First-principles data

harmonic transition-state theory on optB88-vdW//rev-vdW-DF2 gives the surface reaction CCHCHCHC_ads → CHCHCHC_ads + C_ads over Rh(100) (remark: the same calculation in rev-vdW-DF2 missed its lab check on barriers) a log10 of the forward rate constant in s⁻¹ (200 °C) of 0.4, a log10 of the forward rate constant in s⁻¹ (300 °C) of 2.6, a log10 of the forward rate constant in s⁻¹ (400 °C) of 4.2 and a log10 of the backward rate constant in s⁻¹ (300 °C, per site at unit coverages) of 0.1.